Simulation summary

Calculations on Mn4FeRu3Ni4Ga4 (P-43m) (under uniaxial strain of -0.75% in the [111] direction) with CHGNet 0.3.0 (machine-learned potential) yield a ΔE vs. the undeformed cell of 0.076 meV atom⁻¹ and a uniaxial stress σ (positive in tension) of -0.977 GPa.
Calculations on scandium titanium oxide (Sc2TiO5) (Cmcm) with MACE-MPA-0 (machine-learned potential) yield an atomic volume of 12.9 Å3/atom.
Calculations on the Nb-Mo-Co compound NbMo3Co3 (P-6m2) with HSEsol yield a calculated bandgap of 0.00 eV.
With rVV10, we obtain for xenon tetrafluoride (XeF4) (I4/m) (at p = 4 GPa) a bulk modulus of 46 GPa.
With PET-OMAD-S (machine-learned potential), we obtain for Sn3Si2 (R3m) (-0.8% uniaxial strain along [11-20]) an atomic volume of 28.2 Å3/atom.
Calculations on hafnium nickel silicide (HfNiSi3) (Cmmm) with DFT-PBEsol yield a bulk modulus of 162 GPa.
With DFT-r2SCAN, we obtain for ZrMnZn3Hg (R3m) (+0.8% uniaxial strain along [0001]) (remark: doubtful) a ΔE vs. the undeformed cell of 0.347 meV atom⁻¹ and a uniaxial stress σ (positive in tension) of 0.648 GPa.
Calculations on TaTiCo3Cu (R3m) (+2.4% uniaxial strain along [0001]) with HISS+SOC yield an atomic volume of 12.4 Å3/atom.
Calculations on the Fe-Sn compound Fe8Sn (I4/mmm) with DFT-PBEsol yield an atomic volume of 12.0 Å3/atom.
With PBEsol+DMFT, we obtain for the Nb-Zn-Ga compound NbZnGa (P63/mmc) a calculated bandgap of 0.00 eV.
Calculations on In4GaP3As2 (Cm) with GW (G₀W₀@r²SCAN) yield a calculated Eg^dir of 1.161 eV.
Calculations on strontium gallium arsenide (SrGa2As2) (P63/mmc) (at the lattice parameters of SrGa2P2) with PET-OMat-S (machine-learned potential) yield an elastic stiffness c44 of 42.96 GPa, a Poisson's ratio (Voigt–Reuss–Hill average) of 0.268, a polycrystalline P-wave velocity of 4.892 km s⁻¹, a vt (polycrystal) of 2.755 km s⁻¹ and a Debye temperature ΘD from the average sound velocity of 321.4 K.